Computed values

We ran transition-state theory on optB88-vdW//r²SCAN+rVV10 on the reaction HfCl4 → HfCl3* + Cl* at a full inhibitor layer of acetylacetone (enol) (bound by Hacac → C5H7O2* + ½ H2; 3.4 per nm²) on TiN (100), bare (1.78 nm² cell, gas at 10 Pa) (remark: not checked against measurements; from a constrained structure, not a true saddle; the top may be a constrained point on the way into the layer; with estimated vibrations) and found that its Arrhenius activation energy for reaction from the adsorbed state (250 °C) is 0.89 eV, its lg(k/s⁻¹) for the reaction starting from the adsorbed state, 250 °C is 3.0, its log10 of the backward rate constant (s⁻¹) at 250 °C is 9.4 and its log10 of the forward rate per site in s⁻¹ at 250 °C, ignoring the reverse reaction is -5.6.
When the reaction [C2H3O2]* + MoO2(acac)2 → acac* + [C2H3O2]MoO2(acac)* (MoO2(acac)2 = bis(acetylacetonato)dioxomolybdenum) at a full inhibitor layer of acetic acid (bound by AcOH + OH* → C2H3O2* + H2O; 5.4 per nm²), less one molecule per cell, on amorphous Al2O3 with 7.2 OH per nm² (1.11 nm² cell, gas at 10 Pa) is calculated with transition-state theory on ωB97M-V//r²SCAN+rVV10 (remark: not checked against measurements; from a constrained structure, not a true saddle; one patch of a glass that a learned potential made; the reference layer relaxed to a lower form; the slab has a lower form; with estimated vibrations), the lg(k/s⁻¹) for the reaction starting from the adsorbed state, 250 °C is -13.3.
When bis(ethylbenzene)molybdenum adsorbed on bare amorphous HfO2 (1.19 nm² cell, gas at 10 Pa) is calculated with transition-state theory on r²SCAN+rVV10 (remark: crowded by its periodic images; one patch of a glass that a learned potential made), the log10 of the fractional coverage of physisorbed or chemisorbed intact molecules in equilibrium with the gas at 250 °C, not counting reactions is -0.4.
When the reaction Ru(tmm)(CO)3 → Ru(tmm)(CO)3* (between the inhibitors; Ru(tmm)(CO)3 = tricarbonyl(trimethylenemethane)ruthenium) at a full inhibitor layer of butyl(dimethylamino)dimethylsilane (bound by SiMe2(nBu)(NMe2) → SiC8H20N* + ½ H2; 1.9 per nm²) on pristine Ru(0001) (1.57 nm² cell, gas at 10 Pa) is calculated with transition-state theory on optB88-vdW//r²SCAN+rVV10 (remark: not checked against measurements; from a constrained structure, not a true saddle; the inhibitors move aside, over an unknown barrier; the top may be a constrained point on the way into the layer; with estimated vibrations), the lg(k/s⁻¹) for the reaction starting from the adsorbed state, 250 °C is 9.1.
When the reaction [C4H9S]* + HfCl4 → Cl* + [C4H9S]HfCl3 at a full inhibitor layer of butanethiol (bound by BuSH + NH2* → C4H9S* + NH3; 3.4 per nm²) on Si(100)-(2×1):NH2,H (one pair per dimer, NH2 confined to one side of the dimer row) (1.18 nm² cell) is calculated with r²SCAN+rVV10 (remark: an unconfirmed saddle), the Hf–S distance between the reacting atoms in the transition state is 2.52 angstrom, the Cl–Si distance between the reacting atoms in the transition state is 2.24 angstrom, the Hf–Cl distance between the reacting atoms in the transition state is 2.63 angstrom and the S–Si distance between the reacting atoms in the transition state is 3.12 angstrom.
When bis(cyclopentadienyl)nickel adsorbed on bare Cu(111) (0.88 nm² cell) is calculated with optB88-vdW//r²SCAN+rVV10 (remark: not checked against measurements), the energy of molecular adsorption, with negative values meaning bound is -0.89 eV.
We ran transition-state theory on rev-vdW-DF2//r²SCAN+rVV10 (no better than guessing on published processes) on the initial uptake of (cyclopentadienyl)tris(dimethylamido)hafnium with no inhibitor on Si(100)-(2×1) surface with mixed OH/H termination, one of each per dimer and all OH on the same side of the row, versus an amorphous SiO2 surface with 4.1 OH per nm² (precursor at 10 Pa) (remark: this method missed its lab check on sticking probabilities; first steps on ideal surfaces, not a film's selectivity; one patch of a glass that a learned potential made; the slab has a lower form; this approach missed its lab check on selectivity) and found that its log10 of the uptake rate on hydroxylated Si over that on SiO2 at 150 °C is 0.0, its log10 of the uptake rate on hydroxylated Si over that on SiO2 at 250 °C is 0.0 and its log10 of the uptake rate on hydroxylated Si over that on SiO2 at 350 °C is -0.3.
When Mo(CO)6 adsorbed on a full inhibitor layer of (dimethylamino)dimethyl(octyl)silane (bound by SiMe2(nOct)(NMe2) + H* → SiC10H23* + C2H7N; 2.8 per nm²), less one molecule per cell, on amorphous SiO2 with 4.1 OH/nm² (1.45 nm² cell) is calculated with optB88-vdW//r²SCAN+rVV10 (remark: not checked against measurements; a better pose may have been missed; one patch of a glass that a learned potential made; the reference layer relaxed to a lower form; the slab has a lower form), the energy of molecular adsorption, with negative values meaning bound is -0.75 eV.
We ran transition-state theory on optB88-vdW//r²SCAN+rVV10 on the reaction C4H9S* → C4H9* + S* at a full inhibitor layer of butanethiol (bound by BuSH → C4H9S* + ½ H2; 5.3 per nm²) on W(110), with half a layer of O in threefold hollows (2×1) (1.70 nm² cell) (remark: r2SCAN+rVV10 missed its lab check on layers' densities and losses; with estimated vibrations) and found that its log10 of the forward rate constant in s⁻¹ at 250 °C is 5.2.
When H2 adsorbed on a full inhibitor layer of N,N-dimethylaniline (bound by PhNMe2 → C8H10N* + ½ H2; 2.0 per nm²) on pristine Mo(110) (1.54 nm² cell) is calculated with RPBE//r²SCAN+rVV10 (remark: r2SCAN+rVV10 missed its lab check on layers' densities and losses), the energy of molecular adsorption, with negative values meaning bound is 0.04 eV.